Computed values

r2SCAN meta-GGA run on Ca₈AsP₅ in I4̄ finished: shear modulus = 27.4 GPa, Young's modulus = 70.0 GPa, Poisson ratio = 0.28, density = 2.73 g/cm³, hydrostatic bulk modulus = 52.0 GPa, universal anisotropy index = 0.48
r2SCAN meta-GGA run on SrCuAuSi₂ in I4̄m2 finished: shear modulus = 53.6 GPa, Young's modulus = 135 GPa, Poisson ratio = 0.26, density = 7.23 g/cm³, hydrostatic bulk modulus = 94.3 GPa, universal anisotropy index = 0.24
r2SCAN meta-GGA run on Zr₅CuIn₄ in P4/mmm finished: shear modulus = 50.8 GPa, Young's modulus = 131 GPa, Poisson ratio = 0.29, density = 7.76 g/cm³, hydrostatic bulk modulus = 104 GPa, universal anisotropy index = 0.49
r2SCAN meta-GGA run on SrCu4Al6 in P-6m2 finished: shear modulus = 57.7 GPa, Young's modulus = 144 GPa, Poisson ratio = 0.25, density = 4.76 g/cm³, hydrostatic bulk modulus = 95.6 GPa, universal anisotropy index = 0.18
r²SCAN+rVV10 run on SrGa₂Te₄ in I422 finished: shear modulus = 18.4 GPa, Young's modulus = 45.8 GPa, Poisson ratio = 0.24, density = 5.38 g/cm³, hydrostatic bulk modulus = 28.9 GPa, universal anisotropy index = 0.51
r2SCAN meta-GGA run on Cr₂SeS₂ in Immm finished: shear modulus = 48.9 GPa, Young's modulus = 122 GPa, Poisson ratio = 0.25, density = 4.32 g/cm³, hydrostatic bulk modulus = 79.5 GPa, universal anisotropy index = 0.96
r²SCAN+rVV10 run on TiP2O6F2 in P-3 finished: shear modulus = 27.7 GPa, Young's modulus = 63.9 GPa, Poisson ratio = 0.16, density = 2.89 g/cm³, hydrostatic bulk modulus = 28.4 GPa, universal anisotropy index = 3.7
r²SCAN+rVV10 run on Pr₃CBr₅ in P1̄ finished: shear modulus = 13.1 GPa, Young's modulus = 33.2 GPa, Poisson ratio = 0.26, density = 4.99 g/cm³, hydrostatic bulk modulus = 22.8 GPa, universal anisotropy index = 1.7
r²SCAN+U+rVV10 run on C₈H₁₆CoO₁₂ in P1̄ finished: shear modulus = 8.9 GPa, Young's modulus = 23.8 GPa, Poisson ratio = 0.33, density = 1.85 g/cm³, hydrostatic bulk modulus = 20.7 GPa, universal anisotropy index = 3.0
r²SCAN+rVV10 run on Ba6Zn2Ga in Fmmm finished: shear modulus = 9.7 GPa, Young's modulus = 24.1 GPa, Poisson ratio = 0.25, density = 4.45 g/cm³, hydrostatic bulk modulus = 15.3 GPa, universal anisotropy index = 0.69
r²SCAN+rVV10 run on Ca₃Y₃MgTe₈ in R3̄m finished: shear modulus = 27.9 GPa, Young's modulus = 69.6 GPa, Poisson ratio = 0.25, density = 4.98 g/cm³, hydrostatic bulk modulus = 45.8 GPa, universal anisotropy index = 0.99
r2SCAN meta-GGA run on CaPdCu₂Ga₄ in R3̄m finished: shear modulus = 35.8 GPa, Young's modulus = 93.3 GPa, Poisson ratio = 0.30, density = 6.70 g/cm³, hydrostatic bulk modulus = 77.0 GPa, universal anisotropy index = 2.0
r2SCAN meta-GGA run on Mn₂FeB₂ in P4/mbm finished: shear modulus = 163 GPa, Young's modulus = 393 GPa, Poisson ratio = 0.20, density = 6.96 g/cm³, hydrostatic bulk modulus = 220 GPa, universal anisotropy index = 0.32
r2SCAN meta-GGA run on Sc₅HfRu₆ in Immm finished: shear modulus = 65.7 GPa, Young's modulus = 173 GPa, Poisson ratio = 0.32, density = 8.54 g/cm³, hydrostatic bulk modulus = 161 GPa, universal anisotropy index = 0.54
r2SCAN meta-GGA run on TmAgPb in P6̄2m finished: shear modulus = 35.2 GPa, Young's modulus = 91.5 GPa, Poisson ratio = 0.30, density = 11.2 g/cm³, hydrostatic bulk modulus = 76.3 GPa, universal anisotropy index = 0.22
r2SCAN meta-GGA run on RbZn(SO4)Cl in P21/c finished: shear modulus = 11.5 GPa, Young's modulus = 28.9 GPa, Poisson ratio = 0.26, density = 3.21 g/cm³, hydrostatic bulk modulus = 18.6 GPa, universal anisotropy index = 1.1
r²SCAN+U run on Rb₇SmFe₆O₂(PO₄)₈ in P1̄ finished: shear modulus = 25.0 GPa, Young's modulus = 64.6 GPa, Poisson ratio = 0.29, density = 3.75 g/cm³, hydrostatic bulk modulus = 50.6 GPa, universal anisotropy index = 1.1
r2SCAN meta-GGA run on Sc₄MgAgZn₂ in R3̄m finished: shear modulus = 39.1 GPa, Young's modulus = 99.6 GPa, Poisson ratio = 0.28, density = 4.63 g/cm³, hydrostatic bulk modulus = 73.9 GPa, universal anisotropy index = 1.2
r2SCAN meta-GGA run on Y2Au3ZnAl4 in P-4m2 finished: shear modulus = 40.9 GPa, Young's modulus = 109 GPa, Poisson ratio = 0.33, density = 8.15 g/cm³, hydrostatic bulk modulus = 107 GPa, universal anisotropy index = 0.29
r2SCAN meta-GGA run on TbRh₂Si₂ in I4/mmm finished: shear modulus = 97.2 GPa, Young's modulus = 244 GPa, Poisson ratio = 0.25, density = 8.59 g/cm³, hydrostatic bulk modulus = 166 GPa, universal anisotropy index = 0.23
r2SCAN meta-GGA run on PtSi₃As₂ in P1 finished: shear modulus = 77.7 GPa, Young's modulus = 191 GPa, Poisson ratio = 0.23, density = 6.39 g/cm³, hydrostatic bulk modulus = 117 GPa, universal anisotropy index = 0.82
r2SCAN meta-GGA run on TaMnCo₄ in F4̄3m finished: shear modulus = 82.5 GPa, Young's modulus = 217 GPa, Poisson ratio = 0.32, density = 10.6 g/cm³, hydrostatic bulk modulus = 199 GPa, universal anisotropy index = 0.82
r2SCAN meta-GGA run on BaNi₂Ga₃ in Cmcm finished: shear modulus = 50.5 GPa, Young's modulus = 128 GPa, Poisson ratio = 0.27, density = 7.26 g/cm³, hydrostatic bulk modulus = 90.7 GPa, universal anisotropy index = 0.24
r²SCAN+rVV10 run on Ca₃SbAs in Pmmn finished: shear modulus = 27.2 GPa, Young's modulus = 67.5 GPa, Poisson ratio = 0.24, density = 3.55 g/cm³, hydrostatic bulk modulus = 42.4 GPa, universal anisotropy index = 0.26